{"formula": "gas-phase reaction TaF4(OH) → TaF3(OH) + F", "xc": "a collision-limit estimate on PBE0-D3(BJ)", "remark": "not checked against measurements", "log10(k∞,max/s⁻¹) at 200 °C": -45.0, "log10(k∞,max/s⁻¹) at 300 °C": -34.1, "log10(k∞,max/s⁻¹) at 400 °C": -26.4}